We ran r2SCAN meta-GGA on neutral antisite lithium on the sodium sublattice in LiNaNbO6Ta in R3 (40 atoms per supercell, pure elements as reference) (remark: doubtful: it includes the strain energy of another functional's geometry) and found that its formation energy is -0.24 eV.
When a (100) slab of Al2AsSb in P-4m2 (14.8 Å thick film) is calculated with HSEsol, the E_vac − E_CBM is 4.23 eV.
When Bi substituting for Sn (next to 4 Sn) in SiSn in P3m1 (1 in 12) is calculated with DFT (PBEsol), the cell parameter a is 4.218 angstrom, the lattice constant c is 10.50 angstrom, the average nearest-neighbor distance at the 4-coordinate dopant site is 2.871 angstrom and the change in average atomic volume is 1.025 %.
We ran HSE06@PBE on the (111) surface of diamond cubic Si in Fd-3m (15.7 Å film, hydrogen-capped) and found that its VBM depth below vacuum is 5.04 eV.
When aluminum-site cadmium in AlGaIn2O6 in R3 (1 of 4 replaced) is calculated with DFT (PBE), the cell parameter a is 5.317 angstrom, the lattice constant c is 14.10 angstrom, the average nearest-neighbor distance at the 6-coordinate dopant site is 2.262 angstrom and the change in average atomic volume is 4.650 %.
When Cd2HfO6Sn in Cm is calculated with DFT (PBEsol), the theoretical density is 7.585 g cm⁻³, the mean nearest-neighbour (NN) spacing is 2.059 angstrom, the cell parameter a is 12.03 angstrom, the b-axis length is 3.252 angstrom, the lattice constant c is 7.225 angstrom and the lattice angle β of the conventional cell is 106.8 degrees.
When a two-dimensional (2D) nanosheet of S3SeSnV in Cm (1 ML) is calculated with SevenNet-l3i5 (machine-learned potential) (remark: doubtful: it includes the strain energy of another functional's geometry), the E_form is -0.52 eV atom⁻¹.
When a (100) slab of Ge2Ni2Sr in I4/mmm (8.4 Å thick film) is calculated with DFT (PBE), the mean nearest-neighbour (NN) spacing is 2.488 angstrom, the separation of the film's two opposite outermost atomic planes is 6.653 angstrom and the closest atom–atom distance is 2.306 angstrom.